DFT results

Within r2SCAN meta-GGA, AgAu$_2$Zn (Immm, orthorhombic) is found to have a field gradient Vzz (Au) of -7.03 ×10²¹ V/m², a field gradient's asymmetry (Au) of 0.59, a quadrupole coupling size (Au) of 93.0 MHz and a highest NQR line (Au) of 49.2 MHz.
SrAu3Sn2 (C2/m) was studied in r2SCAN meta-GGA, where its universal anisotropy index equals 1.6.
Within r²SCAN with HSE06 band edges, Cl at the O position ($\mathrm{Cl_{O}}$) in orthorhombic indium vanadate (Wyckoff site 8f, x = 0, y = 0.25, z = 0.05, optimal growth conditions for forming this defect) (remark: further charges may be stable) is found to have a formation energy with Fermi level in mid gap of 0.79 eV.
Within r²SCAN+rVV10 with HSE06 band edges, NbP(001) [I4$_1$md] deposited on PbTe(100) [Fm-3m] (remark: this method failed a lab check: a barrier's change between two metals on one substrate) is found to have an electron barrier of 0.00 eV.
The Gd 3d5/2 photoelectron line of perovskite GdTiO$_3$ was studied in r²SCAN+U, where its binding energy from the valence band top equals 1187.09 eV.
Within r²SCAN with spin–orbit coupling, B19 VPt is found to have an orbital moments (spins along b, V) of -0.013 μB.
Holes in ZrSe$_2$ (zirconium diselenide) (P6$_3$mc, hexagonal) was studied in r²SCAN with spin–orbit coupling (remark: The undoped crystal's own electrons and holes change the coefficient by 10 μV/K or more up to 10¹⁸ per cm³ at 600 K and up to 10¹⁹ at 900 K, and the second set's often at heavier doping and lower temperature too. Those values hang on the gap, and on giving electrons and holes the same relaxation time. r2SCAN usually makes a gap too narrow. HSE06 gives these bands a gap of 0.92 eV), where its Seebeck coefficient at 900 K (doping 1e+18 per cm³) equals 20 μV/K.
Within r²SCAN with spin–orbit coupling, Mn$_2$CrF$_6$ (P4$_2$/mnm, tetragonal) is found to have an orbital moments (spins along c, Mn) of 0.002 μB, an orbital moments (spins along a, Mn) of 0.002 μB and an orbital moments (spins along a, Cr) of -0.017 μB.
Within r2SCAN meta-GGA, recoil-free γ-ray resonance absorption by gold-197 in HfPdPtAu (I-4m2, tetragonal) is found to have a quadrupole splitting (Au) of -2.06 mm/s, a field gradient Vzz (Au) of -19.4 ×10²¹ V/m² and a field gradient's asymmetry (Au) of 0.00.
Within r²SCAN+rVV10 with HSE06 band edges, Si at the Al position ($\mathrm{Si_{Al}}$) in CH$_{10}$AlFN$_2$O$_6$P$_2$ (Cmcm, orthorhombic) is found to have a transition level above valence band (+1/0) of 6.13 eV, a transition level below conduction band (+1/0) of 1.21 eV, a transition level above valence band (0/-1) of 6.13 eV and a transition level below conduction band (0/-1) of 1.21 eV.
Within r2SCAN meta-GGA, YScIr$_2$ (Cmmm, orthorhombic) is found to have a field gradient Vzz (Ir) of 7.71 ×10²¹ V/m², a field gradient's asymmetry (Ir) of 0.38, a quadrupole coupling size (Ir) of 152 MHz and a highest NQR line (Ir) of 77.8 MHz.
Recoil-free γ-ray resonance absorption by gold-197 in Ti$_4$AuSnN$_2$ (P-6m2, hexagonal) was studied in r2SCAN meta-GGA, where its quadrupole splitting (Au) equals -3.63 mm/s, its field gradient Vzz (Au) equals -34.2 ×10²¹ V/m² and its field gradient's asymmetry (Au) equals 0.00.